GGA-PBEsol predicts that CsAg3Se2 (P-3m1) has a formation energy from the elements of -0.40 eV atom⁻¹.
r²SCAN predicts that AuBO2 (Cc) has a formation energy from the elements of -1.48 eV atom⁻¹.
TM gives K2MgGeTe4 (I-42m) a formation energy from the elements of -0.76 eV atom⁻¹.
r²SCAN gives ordered CdS0.2Se0.8 (I4/mmm) a formation energy from the elements of -0.67 eV atom⁻¹.